At the SevenNet-0 (machine-learned potential) level, As3 Ba4 In4 P1 in Pm, no. 6 shows a formation energy from the elements of -0.8 eV per atom.